bare Pd(111) surface, Xe atom (bonded to Pd of the surface) of reacted XeF2 (split into Xe (on Pd) and 2 × F (on Pd)), adsorbed at an areal density of 0.95/nm² | RPBE ΔSCF on r2SCAN+rVV10 geometries (remark: not checked against measurements; other products may be lower) | work-function-corrected Xe 3d5/2 binding energy shift vs. Xe with 2 bonded F neighbours in XeF2 vapour (Φ of the adsorbate-free surface added): -4.72 eV